{"compound": "LiAg2SbSe4", "space_group": "P-42m", "method": "HSE06", "CBM effective mass [m_e]": 0.76}
{"compound": "rhombohedral ordered Hg0.2Zn0.8S0.2Se0.8", "space_group": "R3m, rhombohedral", "method": "r2SCAN", "CBM effective mass [m_e]": 0.10}
{"compound": "BaCaRuInO6", "space_group": "F-43m", "method": "r2SCAN", "remark": "not the ground state", "CBM effective mass [m_e]": 1.67}
{"compound": "tetragonal ordered Cs0.5Na0.5Br", "space_group": "P4/nmm, tetragonal", "method": "HSE06", "CBM effective mass [m_e]": 0.37}
{"compound": "triclinic ordered AgGaS1.5Te0.25Se0.25", "space_group": "P1, triclinic", "method": "optB88-vdW", "CBM effective mass [m_e]": 0.13}
{"compound": "C15H7Cl2N4O2", "space_group": "P21/c", "method": "HSE12s", "CBM effective mass [m_e]": 0.95}
{"compound": "CaMgPF", "space_group": "P4/nmm", "method": "SCAN+rVV10", "CBM effective mass [m_e]": 0.41}
{"compound": "monoclinic Sc2In2Al3N7", "space_group": "Cm, monoclinic", "system": "-2.4% uniaxial strain along [010]", "method": "GLLB-SC", "CBM effective mass [m_e]": 0.91}
{"compound": "rhombohedral Na4HgP2", "space_group": "R-3m, rhombohedral", "system": "+1.5% uniaxial strain along [0001], other dimensions held", "method": "r2SCAN", "remark": "doubtful", "CBM effective mass [m_e]": 0.24}
{"compound": "monoclinic indium niobate", "space_group": "P2/c, monoclinic", "system": "+1% uniaxial strain along [010]", "method": "PBEsol", "CBM effective mass [m_e]": 1.10}
{"compound": "triclinic C8H6N2O2S4", "space_group": "P-1, triclinic", "system": "at 1.5 GPa", "method": "PBEsol+D3", "CBM effective mass [m_e]": 0.77}
{"compound": "rhombohedral copper aluminum sulfide", "space_group": "R-3m, rhombohedral", "measured": "CuAlS2 (I-42d): electron mass = 0.12 m_e (single crystal, exciton reflectivity analysis)", "method": "PBEsol", "CBM effective mass [m_e]": 0.38}
{"compound": "monoclinic C8H10N2", "space_group": "P21/c, monoclinic", "system": "at 8 GPa", "method": "optB88-vdW", "remark": "doubtful", "CBM effective mass [m_e]": 1.36}
{"compound": "triclinic Cs2H2SSe", "space_group": "P-1, triclinic", "method": "r2SCAN+D4", "CBM effective mass [m_e]": 0.40}
{"compound": "monoclinic Pb7STe6", "space_group": "C2/m, monoclinic", "method": "PBEsol", "remark": "doubtful", "CBM effective mass [m_e]": 0.12}
{"compound": "monoclinic ordered In0.75Ga0.25Te0.25Se0.5S0.25", "space_group": "Cm, monoclinic", "system": "Cm order with 50% unlike pairs", "method": "r2SCAN+D3(BJ)", "CBM effective mass [m_e]": 0.15}
{"compound": "anatase TiO2", "space_group": "I41/amd", "system": "+1.12% shear strain between [001] and [100]", "measured": "unstrained TiO2 (anatase, I41/amd): electron mass = 1 m_e (approximate)", "method": "GFN1-xTB (tight binding)", "remark": "doubtful", "CBM effective mass [m_e]": 1.06}
{"compound": "monoclinic HfZr2PtSe8", "space_group": "P2/m, monoclinic", "method": "LDA", "remark": "doubtful: the gap is so narrow that the bands may be inverted", "CBM effective mass [m_e]": 0.49}
{"compound": "Mg3Pb4S3Se4", "space_group": "R3m", "system": "+1.12% shear strain between [11-20] and [0001]", "method": "PBEsol", "remark": "doubtful: the gap is so narrow that the bands may be inverted", "CBM effective mass [m_e]": 0.28}
{"compound": "Sr2BiSbO6", "space_group": "R-3", "system": "at 12 GPa", "method": "PBEsol+D3", "CBM effective mass [m_e]": 0.50}
{"compound": "monoclinic ordered Ga0.875Al0.125N", "space_group": "Cm, monoclinic", "system": "at 6 GPa", "method": "PBEsol", "CBM effective mass [m_e]": 0.20}
{"compound": "hexagonal lead sulphide", "space_group": "P63mc, hexagonal", "system": "+2% biaxial strain in the (0001) plane, other dimensions held", "measured": "unstrained PbS (Fm-3m): electron mass = 0.1 m_e", "method": "r2SCAN+rVV10", "CBM effective mass [m_e]": 0.23}
{"compound": "tetragonal NaCu2VS4", "space_group": "P-42m, tetragonal", "system": "+2.4% uniaxial strain along [110], other dimensions held", "method": "PBEsol", "CBM effective mass [m_e]": 2.69}
{"compound": "monoclinic LaTaN2O", "space_group": "P21/c, monoclinic", "method": "r2SCAN", "CBM effective mass [m_e]": 0.70}
{"compound": "W3MoO12", "space_group": "I4mm", "system": "at 12 GPa", "method": "mTASK", "remark": "doubtful", "CBM effective mass [m_e]": 0.27}
{"compound": "orthorhombic stannous oxide", "space_group": "Pca21, orthorhombic", "system": "+3% uniaxial strain along [100]", "method": "WC", "remark": "doubtful", "CBM effective mass [m_e]": 0.55}
{"compound": "cubic NaTaO3", "space_group": "Pm-3m", "method": "SCAN+rVV10", "remark": "doubtful", "CBM effective mass [m_e]": 0.41}
{"compound": "trigonal W3Se2Te4", "space_group": "P3m1, trigonal", "system": "-1.6% uniaxial strain along [1-100]", "method": "rev-vdW-DF2", "CBM effective mass [m_e]": 0.46}
{"compound": "tetragonal Sc2SnTe", "space_group": "I-42d, tetragonal", "method": "r2SCAN", "remark": "doubtful", "CBM effective mass [m_e]": 2.45}
{"compound": "BaCaPb", "space_group": "P4/nmm", "method": "r2SCAN", "CBM effective mass [m_e]": 0.18}
{"compound": "monoclinic LaBiH2I4", "space_group": "C2/m, monoclinic", "method": "SOGGA", "CBM effective mass [m_e]": 0.50}
{"compound": "rhombohedral RbNa2Ag3P2", "space_group": "R-3m, rhombohedral", "method": "HSE06", "CBM effective mass [m_e]": 0.30}